DFT results

r²SCAN+rVV10 predicts that the band of the O-H stretch of weakly hydrogen-bonded OH bonded to Si (the higher in wavenumber of 2 such; 3 modes per cell) at the reacting site before the step O-H* + MoCl5 → O-MoCl4* + HCl on α-cristobalite SiO2(101) surface with 4.9 single silanol groups per nm² (1.6 nm² supercell) (remark: such values missed their lab check in r2SCAN+rVV10; rough for a hydrogen-bonded group) has an anharmonic vibrational frequency in the Morse approximation of 3582 cm⁻¹.